rhombohedral NiTe (space group R3̄m); r²SCAN-L; D(E) averaged from about 0.2 eV below to about 0.2 eV above E_F: 0.696 states/eV per atom; average Fermi velocity: 4.872 10⁵ m/s
Ti4CuInC2 (space group P-6m2); MS-B86bl; D(E) averaged from about 0.2 eV below to about 0.2 eV above E_F: 0.741 states/eV per atom
D019 Fe₃Sn (space group P6₃/mmc), +0.5% uniaxial strain along [1-100]; GGA-PBEsol; D(E) averaged from about 0.2 eV below to about 0.2 eV above E_F: 0.647 states/eV per atom; spin polarization near E_F: -6.96 %; highest spin moment of any atom: 2.247 μB; strain energy per atom: 0.169 meV atom⁻¹; tension-positive uniaxial stress: 0.734 GPa [lab value: unstrained Fe3Sn (D0_19, P63/mmc): ordered moment = 2.27 μB (for Fe, 77 K)]
cubic BS (space group Fm3̄m); LDA; D(E) averaged from about 0.2 eV below to about 0.2 eV above E_F: 0.292 states/eV per atom; average Fermi velocity: 12.55 10⁵ m/s; E − E(R3m): 1077 meV atom⁻¹